DFT results

Task: estimate the r²SCAN result for the (001) surface of YMoN3 in C2/c (5.8 Å film).
Answer: electron affinity 3.64 eV

Task: estimate the PBEsol result for P incorporated on the O sublattice in F5H2K2MnO in P2_1/m (1 out of 4) (remark: not the ground state; doubtful: the moment doesn't fit the electron count, so bands are partly filled on this k-mesh).
Answer: calculated largest gap near EF 0.542 eV and calculated E_gap (HOMO-LUMO) 0.000 eV